First-principles data

DFT-r2SCAN gives a Ga atom (bonded to 4 O; 3.69 Å from the defect) at an O vacancy (charge 0; the missing O was bonded to 2 Ga and 1 Zn; nearest metals Ga at 1.5 Å, Ga at 1.6 Å, Zn at 1.9 Å, Zn at 3.1 Å and Ga at 3.7 Å) in amorphous InGaZnO4 with a low mass density of 5.24 g cm⁻³ (remark: not checked against measurements; a learned potential made the glass; with the core hole its sign may differ) a Ga 1s binding energy shift without final-state effects, relative to the Ga average in the defect-free film of -0.32 eV and a Ga 1s BE shift (initial state only, same atom, defective minus pristine) of -0.06 eV.